Calculated properties

We ran r2SCAN on a Ga atom (bonded to 4 O; 3.73 Å from the defect) at an O vacancy (charge 0; the missing O was bonded to 2 Ga and 2 Zn; nearest metals Ga at 1.5 Å, Ga at 1.6 Å, Zn at 2.5 Å, Zn at 3.3 Å and Zn at 3.6 Å) in InGaZnO4 (amorphous, low density, 5.24 g/cm³) (remark: such values missed their lab check; a learned potential made the glass) and found that its nuclear quadrupole coupling constant C_Q of ⁷¹Ga is -11.4 MHz and its electric-field-gradient (EFG) asymmetry η is 0.44.
We ran r2SCAN on a Ga atom (bonded to 5 O at 1.81 to 2.04 Å) in Ga2O3 in the amorphous phase (defect-free, quenched sample 2) (remark: such values missed their lab check; a learned potential made the glass) and found that its nuclear quadrupole coupling constant C_Q of ⁷¹Ga is -26.9 MHz and its electric-field-gradient (EFG) asymmetry η is 0.53.